{"compound": "c-BN", "system": "pressurized to 3 GPa", "method": "WC", "hole effective mass m_h* harmonically averaged over directions [m_e]": 0.522}